Calculated properties

Crystal, Space group, System, Theory, Remark, CBM effective mass [m_e]
Ga2InAlO6, No. 164, -0.5% biaxial strain in the (0001) plane, GLLB-SC, -, 0.32
Sr2HfTiO6, Amm2, -, PBEsol, -, 1.75
InBPSb, No. 160, -, PBE+D3(BJ), doubtful, 0.34
ScSi2TaO8, No. 119, +1.5% biaxial strain in the (110) plane, PBEsol, -, 1.41
AlB5P6, Cm, -, r²SCAN, -, 0.34
Y2O3, No. 206, on the lattice of In2O3, r²SCAN, -, 0.62
ZrCl4, No. 13, -3% uniaxial strain along [010], PBE+D3(BJ), doubtful, 3.03
ordered Ga1.5Al0.5O3, No. 8, "+3.6% uniaxial strain along [100], other dimensions held", PBEsol, -, 0.26